Calculated properties

We ran r2SCAN+rVV10 with HSE06 band edges on SnS₂(0001) (P-3m1) on an InN(11-20) (P6₃mc) substrate, coincidence cell 3 and found that its valence band offset of the film with respect to the substrate is -1.34 eV and its conduction band offset of the film with respect to the substrate is 0.262 eV.